DFT (r2SCAN) run on SrCa2IrO5 (Immm) finished: per-atom electron population of the occupied Ir(5d) states = 6.7, occupied Ir 5d band centre relative to the VBM = -3.96 eV, per-atom electron population of the occupied O(2p) states = 5.2, occupied O 2p band centre relative to the VBM = -3.81 eV
DFT (r2SCAN) run on Hf6PdSn (Pm-3) finished: total spin moment (SOC included) = 0.65 μB per formula unit
DFT (r2SCAN) run on YPd2Sb2 (P4/nmm) finished: density of electronic states at εF = 0.56 per eV per atom
DFT (r2SCAN) run on Ba3Ge6O9N4 (P3) finished: K0 = 76 GPa
DFT (r2SCAN) run on Ba6In2N (Fm-3m) finished: lightness (L*) = 68, a* coordinate in CIELAB color space = -3, b* coordinate in CIELAB colour space = 16, CIE 1976 a,b chroma = 16
DFT (r2SCAN) run on Y2Ni3PtGa4 (P-4m2) finished: E_f = -0.72 eV atom⁻¹
DFT (r2SCAN) run on Nb5Mo4Al (P4/mmm) finished: avg. Bader vol. (Nb) = 15.7 Å3, avg. Bader vol. (Mo) = 18.5 Å3, avg. Bader vol. (Al) = 14.5 Å3
DFT (r2SCAN) run on Y6Ru2Ga (Immm) finished: per-atom electron population of the occupied Ga(4p) states = 2.6, gallium 4p band centre (filled states only, Fermi level at zero) = -1.68 eV
DFT (r2SCAN) run on Pd4AgB (Immm) finished: E_f = -0.14 eV atom⁻¹
r2SCAN+rVV10 run on KLiPtCl6 (P312) finished: electron effective mass for density of states calculations = 8.9 mₑ, 300 K effective density of conduction-band states NC = 6.6e+20 cm⁻³, splitting between the lowest and second-lowest conduction bands = 0.05 eV, hole effective mass = 5.5 mₑ, mdh* = 10 mₑ, NV (300 K) = 8.3e+20 cm⁻³
DFT (r2SCAN) run on CaFeRhC2 (I-4m2) finished: ρλ figure of merit along the worst transport axis = 44.4 ×10⁻¹⁶ Ω m²
hybrid DFT (HSE06) run on KCo5Se8 (C2/m) finished: calculated minimum direct band gap = 0.96 eV, calculated SOC-corrected band gap = 0.46 eV, calculated minimum direct band gap with spin-orbit coupling = 0.89 eV